Computed values

1. amorphous SiO2 with 4.1 OH per nm², reaction O-H* + Hf(OtBu)4 → O-Hf(OtBu)3* + tBuOH (Hf(OtBu)4 = tetrakis(tert-butoxo)hafnium) at a full inhibitor layer of acetic acid (bound by AcOH + OH* → C2H3O2* + H2O; 3.4 per nm²), less one molecule per cell,, 1.45 nm² cell, gas at 10 Pa: transition-state theory on optB88-vdW//r²SCAN+rVV10 (remark: not checked against measurements; an unconfirmed saddle; one patch of a glass that a learned potential made; the separated products may be too high; the slab has a lower form; with estimated vibrations) base-10 logarithm of the per-site net rate in s⁻¹ at 150 °C, assuming no competing reactions 4.1, base-10 logarithm of the per-site net rate in s⁻¹ at 250 °C, assuming no competing reactions 4.0, base-10 logarithm of the per-site net rate in s⁻¹ at 350 °C, assuming no competing reactions 3.5
2. Ru(0001) (clean surface), reaction Hf(OtBu)4 → C16H35HfO4* + H* (by C-H scission; Hf(OtBu)4 = tetrakis(tert-butoxo)hafnium) at a full inhibitor layer of ethanol (bound by EtOH → C2H5O* + ½ H2; 5.7 per nm²), at a gas pressure of 10 Pa, in a 1.57 nm² simulation cell: transition-state theory on r²SCAN+rVV10 (remark: not checked against measurements; assumes that the H is carried off; the inhibitors move aside, over an unknown barrier; with estimated vibrations) base-10 logarithm of the per-site net rate in s⁻¹ at 150 °C, assuming no competing reactions -14.8, base-10 logarithm of the per-site net rate in s⁻¹ at 250 °C, assuming no competing reactions -13.1, base-10 logarithm of the per-site net rate in s⁻¹ at 350 °C, assuming no competing reactions -11.9